| compound | space group | functional | remark | excess enthalpy over a mechanical mixture of P31m TiCoGe and P31m TiCoSi [meV/atom] |
|---|---|---|---|---|
| Co$_3$GeSi$_2$Ti$_3$ | No. 174 | SCAN | doubtful: it includes the strain energy of another functional's geometry | -9.861 |